First-principles data

At the r2SCAN+SOC level, Pd₃Au₄ (Immm) shows a mean density of states in a window of roughly ±0.4 eV centred on EF of 0.635 states/eV per atom.
According to DFT-PBEsol, MgYPd (Pnma) has a mean density of states in a window of roughly ±0.4 eV centred on EF of 0.632 states/eV per atom, an isotropic shear modulus μ (Hill approximation) of 25.70 GPa, a Young's modulus (Voigt–Reuss–Hill average) of 69.41 GPa, a polycrystalline Poisson's ratio ν (Hill average) of 0.350, a speed of sound (longitudinal, polycrystalline) of 4.395 km s⁻¹ and an aggregate shear-wave velocity VS of 2.109 km s⁻¹.
At the HSE12 level, a neutral Au-on-Y antisite in YAu6Al (C2/m) (32-atom cell) shows a mean density of states in a window of roughly ±0.4 eV centred on EF of 0.254 states/eV per atom.
At the DFT-PBEsol level, Zn_Cu in Sc₄ZrCu (P4/mmm) (1/4 substitution) shows a mean density of states in a window of roughly ±0.4 eV centred on EF of 1.336 states/eV per atom.
According to DFT (LDA), Hf2VSe6 (R-3) has a mean density of states in a window of roughly ±0.4 eV centred on EF of 0.479 states/eV per atom, an electron spin polarization in an energy window around EF of 62.57 % and a maximum local spin moment of 1.113 Bohr magnetons.
According to DFT-HSE06, TiTa₂C₂ (C2/c) has a mean density of states in a window of roughly ±0.4 eV centred on EF of 0.402 states/eV per atom.
At the EV93 level, MgHf₂Ga₉ (P4/mmm) shows a mean density of states in a window of roughly ±0.4 eV centred on EF of 0.407 states/eV per atom.
According to HSE12s, Cu substituting for Ir (site 2 of 5) in Ru9Ir5 (P3m1) (6.67% Cu) has a mean density of states in a window of roughly ±0.4 eV centred on EF of 0.701 states/eV per atom.
According to r2SCAN+D3(BJ)-ATM, P_Se (site 4 of 6) in ordered PtSe₁.₂Te₀.₈ (P3m1) (1/18 substitution) has a mean density of states in a window of roughly ±0.4 eV centred on EF of 0.266 states/eV per atom.
According to DFT-PBEsol, YRhAu₂ (P4/mmm) has a mean density of states in a window of roughly ±0.4 eV centred on EF of 0.173 states/eV per atom.
According to BEEF-vdW, V_Pt[0] (4-fold site) in MgLa₂Pt₃Sn₄ (P4̄m2) (calculated in a cell of 30 atoms) has a mean density of states in a window of roughly ±0.4 eV centred on EF of 0.441 states/eV per atom.
At the DFT-HSE06 level, Pd_Ta in TaCo₂ (Fd3̄m) (1/8 substitution) (remark: doubtful: the cell isn't fully relaxed) shows a mean density of states in a window of roughly ±0.4 eV centred on EF of 0.442 states/eV per atom, an electron spin polarization in an energy window around EF of 16.48 %, a total spin magnetic moment of the cell of 34.22 Bohr magnetons and a maximum local spin moment of 2.261 Bohr magnetons.
According to DFT-PBEsol, Fe₅MnCoNi₅ (Cm) has a mean density of states in a window of roughly ±0.4 eV centred on EF of 1.173 states/eV per atom, an electron spin polarization in an energy window around EF of -16.10 %, a maximum local spin moment of 2.609 Bohr magnetons and an energy of mixing ΔE_mix (reference states: Fe₅Co₂Ni₅ and Fe₅Mn₂Ni₅, both in space group C2/m) of 30.90 meV/atom.
According to DFT-r2SCAN, TiPt2Al (P4/mmm) (under -1% of biaxial strain in the (001) plane) has a mean density of states in a window of roughly ±0.4 eV centred on EF of 0.597 states/eV per atom.
At the r2SCAN+SOC level, Sr_Ca in Ca₂In₈Sn (Cmmm) (1/6 substitution) shows a mean density of states in a window of roughly ±0.4 eV centred on EF of 0.463 states/eV per atom.
At the DFT-r2SCAN level, Au_Ru in RuIr₂Cu₂Al₄ (C2) (1/4 substitution) shows a mean density of states in a window of roughly ±0.4 eV centred on EF of 0.544 states/eV per atom.
According to BEEF-vdW, Ta₃W₃Mo (Cm) has a mean density of states in a window of roughly ±0.4 eV centred on EF of 0.651 states/eV per atom.
According to BEEF-vdW, Ni substituting for Zn (5-fold site) in Ca3Cu3Zn8 (C2/m) (1 in 16) has a mean density of states in a window of roughly ±0.4 eV centred on EF of 0.441 states/eV per atom.
At the DFT-r2SCAN level, V_Sn[0] (site 2 of 2) in ordered Sn₀.₂₅Si₀.₇₅ (P3m1) (calculated in a cell of 32 atoms) (remark: doubtful: a label or description may not fit the structure that was computed) shows a mean density of states in a window of roughly ±0.4 eV centred on EF of 0.124 states/eV per atom.
At the DFT-PBEsol level, Nb_Zr (site 1 of 2) in ZrCo₃B₂ (R3̄m) (1/6 substitution) shows a mean density of states in a window of roughly ±0.4 eV centred on EF of 0.570 states/eV per atom.
At the DFT-HSE06 level, V_Ga[0] in Sc₄Rh₂PtGa (R3̄m) (calculated in a cell of 32 atoms) shows a mean density of states in a window of roughly ±0.4 eV centred on EF of 0.400 states/eV per atom.
At the r2SCAN+rVV10 level, Zn substituting for Al in NiAl2O4 (Fd-3m) (1 in 16) (remark: doubtful: the cells may be in different spin or electronic states, so their differences needn't come from the stated change) shows a mean density of states in a window of roughly ±0.4 eV centred on EF of 0.140 states/eV per atom and a maximum local spin moment of 1.777 Bohr magnetons.
According to DFT-r2SCAN, Hᵢ[0] in ordered BaMg₁.₅Zn₀.₅ (R3̄m) (calculated in a cell of 24 atoms) has a mean density of states in a window of roughly ±0.4 eV centred on EF of 0.804 states/eV per atom.
According to DFT-HSE06, Zn_Ir[0] (next to 4 Ir, 6 Ti and 2 Zn) in Ti₅Ir₆Zn (C2/m) (calculated in a cell of 24 atoms) has a mean density of states in a window of roughly ±0.4 eV centred on EF of 0.438 states/eV per atom.
At the vdW-DF2 level, W_Ta (next to 2 Nb, 8 Ta and 4 V) in Ta₃NbV (C2/m) (x_W = 8.33%) (remark: doubtful: the k-mesh, or the interpolation on it, may be too coarse) shows a mean density of states in a window of roughly ±0.4 eV centred on EF of 1.359 states/eV per atom.
According to DFT-HSE06, Nb_Sc in LaSc₂Ga₂ (I4/mmm) (1/10 substitution) has a mean density of states in a window of roughly ±0.4 eV centred on EF of 0.624 states/eV per atom.
At the DFT-PBEsol level, TiVS₂ (P3̄1m) shows a mean density of states in a window of roughly ±0.4 eV centred on EF of 0.699 states/eV per atom.
At the HSEsol level, BaEu₃Ti₄O₁₀ (I4/mmm) shows a mean density of states in a window of roughly ±0.4 eV centred on EF of 0.204 states/eV per atom, an electron spin polarization in an energy window around EF of 29.92 % and a maximum local spin moment of 6.880 Bohr magnetons.
According to DFT-r2SCAN, Sc₆MnBi₂ (P6̄2m) has a mean density of states in a window of roughly ±0.4 eV centred on EF of 0.706 states/eV per atom.
At the DFT (LDA) level, Cᵢ[0] in Zr₃Ta₄C₇ (P1) (calculated in a cell of 42 atoms) shows a mean density of states in a window of roughly ±0.4 eV centred on EF of 0.283 states/eV per atom.
According to DFT-HSE06, N_Se in Bi₃SeS₃ (P2₁/m) (1/4 substitution) has a mean density of states in a window of roughly ±0.4 eV centred on EF of 0.153 states/eV per atom.
According to HSE12, AuCu3Al2 (C2/c) has a mean density of states in a window of roughly ±0.4 eV centred on EF of 0.167 states/eV per atom.